Calculated properties

Crystal & System & Method & Remark & Result \\
\hline
cluster of 4 Ti atoms on TiN(111) where the next N layer is replaced in full by O & most stable cluster geometry obtained, surface reaction not included & PBEsol & the same calculation in r2SCAN+rVV10 missed its lab check; rests on an intact structure that is metastable against reacting with the surface; its magnetic state differs between methods; an idealized termination & binding energy per atom against isolated adatoms (positive if bound) -0.75 eV; energy to detach one atom as an isolated adatom -1.06 eV; energy per atom relative to the bulk metal 0.24 eV; binding energy per atom against free atoms (positive if bound) 5.58 eV; energy to split into adsorbed clusters of 2 and 2 atoms -0.91 eV \\
adsorbed In cluster of size n = 5 on Si(111) whose top Si atoms each carry one H & most stable cluster geometry obtained, surface reaction not included & rev-vdW-DF2 & the same calculation in r2SCAN+rVV10 missed its lab check; a larger cell may hold a lower, longer shape; rests on an intact structure that is metastable against reacting with the surface & binding energy per atom against isolated adatoms (positive if bound) 0.72 eV; energy to detach one atom as an isolated adatom 0.96 eV; binding energy per atom against free atoms (positive if bound) 1.51 eV; energy to split into adsorbed clusters of 3 and 2 atoms 1.93 eV \\
W ad-cluster of 3 atoms on Ag(111) & most stable cluster geometry obtained, surface reaction not included & RPBE & the same calculation in r2SCAN+rVV10 missed its lab check; rests on an intact structure that is metastable against reacting with the surface & binding energy per atom against isolated adatoms (positive if bound) 2.52 eV; energy to detach one atom as an isolated adatom 4.07 eV; energy per atom relative to the bulk metal 3.28 eV; binding energy per atom against free atoms (positive if bound) 4.37 eV \\
Ti ad-cluster of 5 atoms on Al(111) & most stable cluster geometry obtained, surface reaction not included & RPBE & the same calculation in r2SCAN+rVV10 missed its lab check; a larger cell may hold a lower, longer shape; rests on an intact structure that is metastable against reacting with the surface & binding energy per atom against isolated adatoms (positive if bound) 0.98 eV; energy to detach one atom as an isolated adatom 1.18 eV; energy per atom relative to the bulk metal 0.86 eV; binding energy per atom against free atoms (positive if bound) 3.95 eV \\
Ni ad-cluster of 2 atoms on Cu(111) & most stable cluster geometry obtained, surface reaction not included & RPBE & the same calculation in r2SCAN+rVV10 missed its lab check & binding energy per atom against isolated adatoms (positive if bound) 0.26 eV; energy to detach one atom as an isolated adatom 0.53 eV; energy per atom relative to the bulk metal 1.29 eV; binding energy per atom against free atoms (positive if bound) 2.85 eV \\
Pt6 cluster on freestanding monolayer MoS$_2$ with one in 16 top S atoms missing & most stable cluster geometry obtained, surface reaction not included & r2SCAN+rVV10 & this method missed its lab check; each separated part has a vacancy of its own & binding energy per atom against isolated adatoms (positive if bound) -1.12 eV; energy to detach one atom as an isolated adatom -1.03 eV; energy to split into adsorbed clusters of 4 and 2 atoms 0.25 eV; energy to split into adsorbed clusters of 3 and 3 atoms 0.31 eV \\
Ru ad-cluster of 3 atoms on W(110) & most stable cluster geometry obtained, surface reaction not included & r2SCAN+rVV10 & this method missed its lab check & binding energy per atom against isolated adatoms (positive if bound) 0.02 eV; energy to detach one atom as an isolated adatom 0.20 eV; energy per atom relative to the bulk metal 0.04 eV; binding energy per atom against free atoms (positive if bound) 6.63 eV \\
a 6-atom Ru cluster on α-cristobalite SiO2(101) with 4.9 single silanols per nm² & lowest form found, unreacted with the surface & HSE06+D3(BJ)//r2SCAN+rVV10 & the same calculation in r2SCAN+rVV10 missed its lab check; may include a change of the surface itself; rests on an intact structure that is metastable against reacting with the surface; the program warned about an electronic state & binding energy per atom against isolated adatoms (positive if bound) 2.44 eV; binding energy per atom against free atoms (positive if bound) 2.94 eV; energy to split into adsorbed clusters of 4 and 2 atoms 4.47 eV \\
Al_6 on α-Al$_2$O$_3$(0001) with 15.3 μ-OH per nm² (hydroxylated surface) & most stable cluster geometry obtained, surface reaction not included & PBEsol & the same calculation in r2SCAN+rVV10 missed its lab check; rests on an intact structure that is metastable against reacting with the surface & binding energy per atom against isolated adatoms (positive if bound) 1.35 eV; energy per atom relative to the bulk metal 1.14 eV; binding energy per atom against free atoms (positive if bound) 2.67 eV; energy to split into adsorbed clusters of 4 and 2 atoms 3.38 eV; energy to split into adsorbed clusters of 3 and 3 atoms 2.61 eV \\
Au ad-cluster of 3 atoms on Ru(0001) & most stable cluster geometry obtained, surface reaction not included & RPBE & the same calculation in r2SCAN+rVV10 missed its lab check & binding energy per atom against isolated adatoms (positive if bound) 0.02 eV; energy to detach one atom as an isolated adatom 0.07 eV; energy per atom relative to the bulk metal -0.31 eV; binding energy per atom against free atoms (positive if bound) 2.77 eV \\
Pt_4/β-Si$_3$N$_4$(0001) (bare surface) & most stable cluster geometry obtained, surface reaction not included & rev-vdW-DF2 & the same calculation in r2SCAN+rVV10 missed its lab check; the surface is metastable, as it has a lower form & binding energy per atom against isolated adatoms (positive if bound) 0.05 eV; energy to detach one atom as an isolated adatom -0.41 eV; energy per atom relative to the bulk metal 0.32 eV; energy to split into adsorbed clusters of 2 and 2 atoms -0.55 eV \\
Rh6 cluster adsorbed on clean AlN(10$\bar{1}$0) & most stable cluster geometry obtained, surface reaction not included & r2SCAN+rVV10 & this method missed its lab check; a larger cell may hold a lower, longer shape; the flat form isn't level & binding energy per atom against isolated adatoms (positive if bound) 0.97 eV; energy to detach one atom as an isolated adatom 1.24 eV; energy per atom relative to the bulk metal 1.45 eV; binding energy per atom against free atoms (positive if bound) 4.34 eV; energy to split into adsorbed clusters of 4 and 2 atoms 1.98 eV; energy to split into adsorbed clusters of 3 and 3 atoms 1.97 eV \\
3-atom copper nucleus on the clean distorted cubic TaN(100) surface & most stable cluster geometry obtained, surface reaction not included & RPBE & the same calculation in r2SCAN+rVV10 missed its lab check; a soft, vacancy-free slab, unlike the real crystal & binding energy per atom against isolated adatoms (positive if bound) 0.37 eV; energy to detach one atom as an isolated adatom 0.67 eV; energy per atom relative to the bulk metal 0.94 eV; binding energy per atom against free atoms (positive if bound) 2.09 eV \\
6-atom tungsten cluster supported on the bare (10$\bar{1}$0) surface of wurtzite ZnO & most stable cluster geometry obtained, surface reaction not included & PBEsol & the same calculation in r2SCAN+rVV10 missed its lab check; a larger cell may hold a lower, longer shape; rests on an intact structure that is metastable against reacting with the surface & binding energy per atom against isolated adatoms (positive if bound) 3.68 eV; energy to detach one atom as an isolated adatom 4.62 eV; energy per atom relative to the bulk metal 2.60 eV; binding energy per atom against free atoms (positive if bound) 6.55 eV; energy to split into adsorbed clusters of 4 and 2 atoms 4.67 eV; energy to split into adsorbed clusters of 3 and 3 atoms 5.16 eV \\
Al_5 cluster on the clean m-HfO$_2$($\bar{1}$11) surface & most stable cluster geometry obtained, surface reaction not included & PBEsol & the same calculation in r2SCAN+rVV10 missed its lab check; rests on an intact structure that is metastable against reacting with the surface & binding energy per atom against isolated adatoms (positive if bound) 0.59 eV; energy to detach one atom as an isolated adatom 0.93 eV \\
Ru_3 on monolayer h-BN & most stable cluster geometry obtained, surface reaction not included & PBEsol & the same calculation in r2SCAN+rVV10 missed its lab check & binding energy per atom against isolated adatoms (positive if bound) 1.85 eV; energy to detach one atom as an isolated adatom 3.09 eV; energy per atom relative to the bulk metal 4.30 eV; binding energy per atom against free atoms (positive if bound) 3.46 eV \\
In_4 cluster supported on a WSe$_2$ monolayer & most stable cluster geometry obtained, surface reaction not included & PBEsol & the same calculation in r2SCAN+rVV10 missed its lab check & binding energy per atom against isolated adatoms (positive if bound) 0.77 eV; energy to detach one atom as an isolated adatom 1.59 eV; binding energy per atom against free atoms (positive if bound) 1.74 eV; energy to split into adsorbed clusters of 2 and 2 atoms 1.95 eV \\
a 3-atom Ni cluster on bare InP(110) & lowest form found, including any reaction with the surface & PBEsol & the same calculation in r2SCAN+rVV10 missed its lab check; an atom lies within the surface; it reacts with the surface, and a lower structure may well be missing & binding energy per atom against isolated adatoms (positive if bound) 0.60 eV; energy per atom relative to the bulk metal 0.27 eV; binding energy per atom against free atoms (positive if bound) 5.19 eV \\
Cu3 cluster adsorbed on clean GaN(10$\bar{1}$0) & most stable cluster geometry obtained, surface reaction not included & PBEsol & the same calculation in r2SCAN+rVV10 missed its lab check & binding energy per atom against isolated adatoms (positive if bound) 0.64 eV; energy to detach one atom as an isolated adatom 1.08 eV; energy per atom relative to the bulk metal 1.04 eV; binding energy per atom against free atoms (positive if bound) 3.03 eV \\
Fe_3/Gr & most stable cluster geometry obtained, surface reaction not included & PBEsol & the same calculation in r2SCAN+rVV10 missed its lab check & binding energy per atom against isolated adatoms (positive if bound) 1.25 eV; energy to detach one atom as an isolated adatom 2.53 eV; energy per atom relative to the bulk metal 2.96 eV; binding energy per atom against free atoms (positive if bound) 2.69 eV \\